Formula & Space group & System & Theory & Remark & Result \\
\hline
4H-SiC crystal grown in hydrogen (10^−4 bar, 2200 °C, anion share 0.9) with Al incorporated at 10^20.7 cm⁻³ and then heat-treated at 1250 °C & - & - & VASP (PBEsol) & hydrogen from H2 or its compound with the anion, whichever gives it the lower chemical potential & log₁₀ of the valence-band hole concentration in cm⁻³ 20.70; acceptor ionization energy 0.160 eV; log10 of the solubility limit in cm⁻³ 20.69; dopant chemical potential relative to saturation 0.00860 eV \\
RhTe & P63/mmc & (10-10) surface & PET-MAD, on a structure that it relaxed and DFT didn't & - & E_ads(O) (MLIP relaxation and energy) 1.82 eV; OH adsorption energy from relaxation with a machine-learned potential 0.34 eV; oxygen adsorption energy minus OH adsorption energy, relaxed and evaluated with a machine-learning interatomic potential 1.48 eV \\
Ba2IrPtGa2 & P4mm & - & r2SCAN+rVV10 & - & enthalpy of formation -0.62 eV atom⁻¹ \\
CaZrF6 & P-31c & - & r2SCAN+rVV10 & - & theoretical density 3.26 g cm⁻³; energy relative to the most stable decomposition products 73 meV/atom; energy of cohesion 5.81 eV atom⁻¹ \\
Cs3Tl2Cl9 & P-3m1 & - & HSE06 & - & computed smallest direct gap 1.86 eV \\
Cu2BeI4 & I4_1/a & - & r2SCAN+rVV10 & - & theoretical density 4.73 g cm⁻³; energy of cohesion 2.83 eV atom⁻¹ \\
LaAuO2 & R-3m & - & HSE06 & - & computed smallest direct gap 3.83 eV \\
Cu3TaTe4 (110) surface & P-43m & - & HSE06, with the vacuum from r2SCAN+rVV10 & - & HSE06 ionization potential 4.85 eV; electron affinity (EA) from the HSE06 hybrid functional 3.12 eV \\
LiLaP & P63/mmc & - & BEEF-vdW & - & magnetic moment per atom 0.19 μ_B/atom \\
surface of H3CO–Si(O)(O)–Si–PH2 dimers at a strain of +0.5% & - & - & PBE & - & strain and steric energy 0.63 eV per dimer; ionization potential (IP) 4.27 eV \\
H2N–Si(O)–O–Si–F dimers at +0.5% strain & - & - & VASP (PBE, half hole) & - & O 1s CLS -0.67 eV; 2p core-level shift (CLS) of the right-hand silicon atom 2.01 eV \\
Mg9Rh6Pt4Al2 & I4/mmm & - & r2SCAN & - & computed energy band gap 0.00 eV \\
PbPtS2 & P4bm & - & r2SCAN & - & theoretical density 8.74 g cm⁻³; energy of cohesion 4.11 eV atom⁻¹; density of states at the Fermi energy 0.023 per eV per atom \\
LiPtInGa & F-43m & - & r2SCAN & - & enthalpy of formation -0.58 eV atom⁻¹ \\
Rb2SnCl4 & Fmm2 & - & HSE06 & - & computed smallest direct gap 3.43 eV \\
CaAl2Si2-type BaMg2As2 & - & - & a search for surface states (r2SCAN) & - & computed energy range of the band gap covered by surface states 0.00 eV; computed extent of occupied surface states into the band gap 0.00 eV; computed energy depth to which empty surface states extend into the bandgap 0.00 eV \\